When Au3Cu on AlAs(110) is calculated with r²SCAN with HSE06 band edges (remark: this method failed its lab check), the electron barrier is 1.14 eV and the hole barrier is 0.86 eV. We ran r²SCAN+rVV10 with HSE06 band edges on P6̄m2 LiPd(0001) on top of P2₁/c Ag₂SiS₃(001) (remark: this method failed a lab check: a barrier's change between two metals on one substrate) and found that its electron barrier is -0.11 eV and its hole barrier is 2.62 eV.